[LAK] PdPtSn4 [P4/mmm] (remark: doubtful: it includes the strain energy of another functional's geometry): PtSn2–PdSn2 mixing energy (Fm-3m endmembers as reference) = 7.538 meV atom⁻¹
[LAK] Pd3PtSn8 [Pm-3m] (remark: doubtful: it includes the strain energy of another functional's geometry): PtSn2–PdSn2 mixing energy (Fm-3m endmembers as reference) = 4.898 meV atom⁻¹